Computed values

| compound | case | method | remark | result |
|---|---|---|---|---|
| gas-phase reaction TaCl3(OiPr)2 → TaCl2(OiPr)2 + Cl | - | ωB97M(2)//PBE0-D3(BJ) | - | bond strength as the dissociation enthalpy at T = 298 K 411.1 kJ/mol |
| gas-phase reaction Si(iBu)(OMe)3 → Si(OMe)3 + iBu | - | ωB97M-V//PBE0-D3(BJ) | - | bond strength as the dissociation enthalpy at T = 298 K 402.9 kJ/mol; ΔG_rxn at 298 K and 1 bar 341 kJ/mol; ΔG_rxn at 500 K and 1 bar 298 kJ/mol; ΔG_rxn at 700 K and 1 bar 255 kJ/mol |
| gas-phase reaction BMe2(CH2SiMe3) → BMe2 + CH2SiMe3 | - | ωB97M-V//PBE0-D3(BJ) | not checked against measurements | bond strength as the dissociation enthalpy at T = 298 K 447.3 kJ/mol; ΔG_rxn at 298 K and 1 bar 387 kJ/mol; ΔG_rxn at 500 K and 1 bar 345 kJ/mol; ΔG_rxn at 700 K and 1 bar 303 kJ/mol |
| gas-phase reaction TiHCl3 → TiHCl2 + Cl | - | PBE0-D3(BJ) | - | bond strength as the dissociation enthalpy at T = 298 K 402.4 kJ/mol; reaction entropy at 298 K and 1 bar 145 J/(mol K) |
| gas-phase reaction Hf(iBu)Cl3 → HfCl3 + iBu | - | r2SCAN-D4//PBE0-D3(BJ) | not checked against measurements | bond strength as the dissociation enthalpy at T = 298 K 288.9 kJ/mol |
| gas-phase reaction Si(nPr)(OMe)3 → Si(OMe)3 + nPr | - | ωB97M(2)//PBE0-D3(BJ) | - | bond strength as the dissociation enthalpy at T = 298 K 396.9 kJ/mol |
| gas-phase reaction NiCp2 → NiCp + Cp | - | CCSD(T)//PBE0-D3(BJ) | not checked against measurements | bond strength as the dissociation enthalpy at T = 298 K 372.3 kJ/mol |
| gas-phase reaction Zn(acac)2(NCMe) → Zn(acac)2 + MeCN | NCMe: acetonitrile, acac: acetylacetonato | PBE0-D3(BJ) | not checked against measurements; a ligand is only loosely held | bond strength as the dissociation enthalpy at T = 298 K 22.7 kJ/mol; reaction entropy at 298 K and 1 bar 123 J/(mol K) |
| gas-phase reaction BiMe2(iPr) → BiMe2 + iPr | - | PBE0-D3(BJ) | not checked against measurements | bond strength as the dissociation enthalpy at T = 298 K 181.3 kJ/mol; reaction entropy at 298 K and 1 bar 188 J/(mol K) |
| gas-phase reaction Hf(NMe2)3(OEt) → Hf(NMe2)2(OEt) + NMe2 | - | r2SCAN-D4//PBE0-D3(BJ) | not checked against measurements | bond strength as the dissociation enthalpy at T = 298 K 361.6 kJ/mol |
| the gas-phase reaction MoCl5(NMe3) → MoCl5 + NMe3 | - | ωB97M-V//PBE0-D3(BJ) | this method missed its lab check | bond strength as the dissociation enthalpy at T = 298 K 85.7 kJ/mol; ΔG_rxn at 298 K and 1 bar 36 kJ/mol; ΔG_rxn at 500 K and 1 bar 2 kJ/mol; ΔG_rxn at 700 K and 1 bar -32 kJ/mol |
| gas-phase reaction AlMe2(NEtMe) → AlMe(NEtMe) + Me | - | ωB97M-V//PBE0-D3(BJ) | not checked against measurements | bond strength as the dissociation enthalpy at T = 298 K 362.5 kJ/mol; ΔG_rxn at 298 K and 1 bar 317 kJ/mol; ΔG_rxn at 500 K and 1 bar 285 kJ/mol; ΔG_rxn at 700 K and 1 bar 252 kJ/mol |
| gas-phase reaction ReI4 → ReI3 + I | - | PBE0-D3(BJ) | a ground state's spin is unsure | bond strength as the dissociation enthalpy at T = 298 K 206.7 kJ/mol; reaction entropy at 298 K and 1 bar 143 J/(mol K) |
| gas-phase reaction Li(allyl) → Li + allyl | - | ωB97M-V//PBE0-D3(BJ) | not checked against measurements | bond strength as the dissociation enthalpy at T = 298 K 219.3 kJ/mol; ΔG_rxn at 298 K and 1 bar 183 kJ/mol; ΔG_rxn at 500 K and 1 bar 159 kJ/mol; ΔG_rxn at 700 K and 1 bar 135 kJ/mol |
| gas-phase reaction TiCl4(C2H4) → TiCl4 + C2H4 | - | r2SCAN-D4//PBE0-D3(BJ) | not checked against measurements; a ligand is only loosely held | bond strength as the dissociation enthalpy at T = 298 K 5.3 kJ/mol |
| the gas-phase reaction AsCl2(OEt) → AsCl2 + OEt | - | ωB97M-V//PBE0-D3(BJ) | not checked against measurements | bond strength as the dissociation enthalpy at T = 298 K 304.4 kJ/mol; ΔG_rxn at 298 K and 1 bar 248 kJ/mol; ΔG_rxn at 500 K and 1 bar 208 kJ/mol; ΔG_rxn at 700 K and 1 bar 169 kJ/mol |
| gas-phase reaction Ru(Me-amd)2 → Ru(Me-amd) + Me-amd | Me-amd: N,N'-dimethylacetamidinato | r2SCAN-D4//PBE0-D3(BJ) | not checked against measurements; a ground state's spin is unsure | bond strength as the dissociation enthalpy at T = 298 K 434.3 kJ/mol |
| gas-phase reaction SiCp(NMe2)3 → SiCp(NMe2)2 + NMe2 | - | r2SCAN-D4//PBE0-D3(BJ) | not checked against measurements | bond strength as the dissociation enthalpy at T = 298 K 361.1 kJ/mol |
| the gas-phase reaction MgCl(NEt2) → MgCl + NEt2 | - | r2SCAN-D4//PBE0-D3(BJ) | not checked against measurements | bond strength as the dissociation enthalpy at T = 298 K 267.8 kJ/mol |
| gas-phase reaction NbF4I → NbF4 + I | - | r2SCAN-D4//PBE0-D3(BJ) | not checked against measurements | bond strength as the dissociation enthalpy at T = 298 K 228.2 kJ/mol |
| gas-phase reaction As(SiMe3)3 → As(SiMe3)2 + SiMe3 | - | ωB97M-V//PBE0-D3(BJ) | - | bond strength as the dissociation enthalpy at T = 298 K 308.1 kJ/mol; ΔG_rxn at 298 K and 1 bar 245 kJ/mol; ΔG_rxn at 500 K and 1 bar 202 kJ/mol; ΔG_rxn at 700 K and 1 bar 160 kJ/mol |
| gas-phase reaction Li(iPr-fmd) → Li + iPr-fmd | iPr-fmd: N,N'-diisopropylformamidinato | CCSD(T)//PBE0-D3(BJ) | not checked against measurements | bond strength as the dissociation enthalpy at T = 298 K 385.3 kJ/mol |
| gas-phase reaction InMe2(iPr-amd) → InMe2 + iPr-amd | iPr-amd: N,N'-diisopropylacetamidinato | ωB97M(2)//PBE0-D3(BJ) | not checked against measurements | bond strength as the dissociation enthalpy at T = 298 K 374.3 kJ/mol |
| gas-phase reaction TeMe(NCO) → TeMe + NCO | - | PBE0-D3(BJ) | not checked against measurements; spin-orbit coupling is treated only roughly | bond strength as the dissociation enthalpy at T = 298 K 251.2 kJ/mol; reaction entropy at 298 K and 1 bar 143 J/(mol K) |